Computed values

- SiO2 on Si(110), Si atom (bonded to 3 Si at 2.36 to 2.41 Å; 2.1 Å from the defect's centre; 3.2 Å into the Si from the interface) at a Si vacancy (charge -2; 4.8 Å into the Si from the interface) in a stack: HSE06 ΔSCF (remark: atoms' shifts narrowly missed their lab check; one small model of the interface; the frozen core made Si's shifts 12% too large in test molecules) core-level Si 2p binding-energy shift (relative to the same atom without the defect) -1.08 eV